corundum (alumina), (V(O) + Ge(Al)) complex, charge 0, spin 1/2, about C1 symmetry, nucleus: Al with 5 O at 1.85 to 1.97 Å, 2.91 Å from the atom with the most spin / DFT-HSE06 (remark: the isotropic part lacks core polarization) / a_iso(²⁷Al): 317 MHz / ²⁷Al dipolar hyperfine coupling b (A∥ = a_iso + 2b): 16.7 MHz